Computed values

1. Si0.5Ge0.5(100) slab with one Si-bound OH and one Ge-bound H per dimer, alternating between the two sides of the row, F atom (in C4F6; bonded to C; F-C 1.31 Å; one of 3 alike) of reacted hexafluorobutadiene (inserted into a surface Ge-Si bond), 0.82 nm⁻² coverage: r2SCAN on r2SCAN+rVV10 geometries (remark: one random arrangement of the alloy; other products may be lower; less sure, as electrons probably drifted into a level that the hole pulls down) Bader charge of F with the core hole (hole charge included) 0.07 e, increase in the adsorbate's Bader electron population with the core hole (an overestimate of the charge transfer) 0.25
2. bare Ge(100), with buckled dimers (p(2×2)), F atom (in F2S; bonded to S; one of 2 alike) of reacted SF4 (split into F2S (on Ge) and 2 × F (on Ge)), coverage 0.78 per nm²: r2SCAN on r2SCAN+rVV10 geometries (remark: other products may be lower; less sure, as electrons probably drifted into a level that the hole pulls down) Bader charge of F with the core hole (hole charge included) 0.02 e, increase in the adsorbate's Bader electron population with the core hole (an overestimate of the charge transfer) 0.69